First-principles data

With r2SCAN shifted to the HSE06 gap, we obtain for K3Ag2O4 (space group Cmcm) a refractive index na at 589 nm of 2.86, a nb(589 nm) of 1.90 and a n (E ∥ c, λ = 589 nm) of 4.78.
With r2SCAN+rVV10, we obtain for C₃₀H₂₂N₈O₂ (space group P1̄, #2) a nearest-neighbour H–O distance of 0.98 angstrom, a nearest-neighbour C–H distance of 1.08 angstrom and a nearest-neighbour C–N distance of 1.31 angstrom.
Calculations on potassium oxopentachloromolybdate(V) (K₂MoOCl₅) (space group I4mm, #107) with HSE yield a largest absolute integrated magnetization in any Mo atomic sphere of 0.40 μ_B.
With r²SCAN, we obtain for Rh₂LaGe₂ (space group P4/nmm, #129) a 450 nm reflectance of 43 %, a 550 nm reflectance of 44 %, a 633 nm reflectance of 49 % and a 650 nm reflectance of 51 %.